DFT-HSE06 gives an added F atom (bonded to 1 Zr at 2.05 Å and 1 Hf at 2.14 Å with an angle of 132°; 0.4 Å into the orthorhombic Hf0.5Zr0.5O2 from the interface) at an O vacancy with added 2 F (charge 0; at the interface) in a stack of Hf0.5Zr0.5O2 (orthorhombic, (100) orientation) on SiO2 (amorphous) (remark: one small model of the interface; the alloy is an ordered stand-in) a ground-state intrinsic atomic orbital charge q_IAO of F of -0.49 e.

DFT-HSE06 predicts that an added F atom (bonded to 1 Si at 1.66 Å and 2 La at 2.67 to 2.68 Å; at the SiO2/HfO2 interface nearest the channel's upper face) at an O vacancy with added F (charge +1; at the SiO2/HfO2 interface nearest the channel's upper face) in a stack of Si(001) channel with La-doped HfO2/SiO2 as gate dielectric (remark: one small model of the interface) has a ground-state intrinsic atomic orbital charge q_IAO of F of -0.48 e.

DFT-HSE06 gives an added F atom (bonded to 1 Si at 1.63 Å; 0.4 Å into the Si0.75Ge0.25 from the Si0.75Ge0.25/SiO2 interface at the channel's upper face) at an O vacancy with added 2 F (charge 0; 0.2 Å into the Si0.75Ge0.25 from the Si0.75Ge0.25/SiO2 interface at the channel's upper face) in a stack of HfO2/SiO2/Si0.75Ge0.25(001) (channel strained to Si) (remark: one small model of the interface; the alloy is an ordered stand-in) a ground-state intrinsic atomic orbital charge q_IAO of F of -0.55 e.

DFT-HSE06 predicts that an added F atom (bonded to 1 Al at 1.82 Å and 1 Ga at 1.91 Å with an angle of 137°; 0.8 Å into the amorphous Al2O3 from the interface at the Ga face (0001) of GaN) at an O vacancy with added 2 F (charge 0; 0.7 Å into the amorphous Al2O3 from the interface at the Ga face (0001) of GaN) in a stack of Al2O3 on GaN(0001) (remark: one small model of the interface; the glass has partly ordered) has a ground-state intrinsic atomic orbital charge q_IAO of F of -0.47 e.

DFT-HSE06 predicts that an added F atom (bonded to 2 Hf at 2.06 to 2.08 Å with an angle of 149°; 0.8 Å into the monoclinic HfO2 from the interface) at an O vacancy with added 2 F (charge -2; 0.2 Å into the amorphous SiO2 from the interface) in a stack of monoclinic-phase (001) HfO2 on top of a-SiO2 (remark: one small model of the interface; atoms move off their sites) has a ground-state intrinsic atomic orbital charge q_IAO of F of -0.46 e.

DFT-HSE06 gives an added F atom (bonded to 1 Al at 1.84 Å and 2 Zn at 2.07 to 2.21 Å; 0.3 Å into the amorphous Al2O3 from the interface) at an O vacancy with added F (charge +1; 0.3 Å into the amorphous Al2O3 from the interface) in a stack of amorphous Al2O3 on amorphous InGaZn4O7 (remark: one small model of the interface) a ground-state intrinsic atomic orbital charge q_IAO of F of -0.63 e.